Compound, System, Method, Remark, ΔE_rxn per additional molecule for a coverage change from 3.64 to 4.55 nm⁻² (exothermic if negative) [eV], ΔE_rxn per additional molecule for a coverage change from 4.55 to 5.21 nm⁻² (exothermic if negative) [eV]
clean Cu(111), "ordered monolayer of the phosphonic acid C18H39O3P (R-PO(OH)2 → RPO3H* + ½ H2, R = octadecyl)", optB88-vdW on rev-vdW-DF2 geometries, "not checked against measurements; a small difference, which magnifies errors", -3.6, -3.8